Computed values

We ran HSE06+SOC on GeSn (Sn content 12.5%)/Si0.875Ge0.03125Sn0.09375 (substrate: Ge0.9Sn0.1(001)) and found that its CBO (Si0.875Ge0.03125Sn0.09375 − Ge0.875Sn0.125) is -0.399 eV, its VBO (Ge0.875Sn0.125 − Si0.875Ge0.03125Sn0.09375) is 0.448 eV, its computed Eg(Ge0.875Sn0.125) is 0.280 eV and its computed Eg(Si0.875Ge0.03125Sn0.09375) is 0.329 eV.